Simulation summary

the InH₂Cl + H₂ → InH₃ + HCl protolysis transition state in the gas phase (singlet pathway) was studied in ωB97X-D3(BJ), where its In-Cl distance (breaking bond) equals 2.71 Å, its Mayer bond order of the breaking In–Cl bond equals 0.41, its d(H–H) of the breaking bond equals 1.17 Å, its Mayer bond order of the breaking H-H bond equals 0.30, its incipient In–H bond distance equals 1.87 Å and its Mayer bond order (MBO) of the In–H bond being formed equals 0.59.